Compound	Space group	Theory	Result
MgY2Cu	P4mm	DFT-r2SCAN	in-plane ρλ product 10.59 10⁻¹⁶ Ω m²; ρλ along the c-axis 9.653 10⁻¹⁶ Ω m²
Ag₂GeSe₂Te	Cmc2₁	HISS+SOC	calculated direct band gap 1.141 eV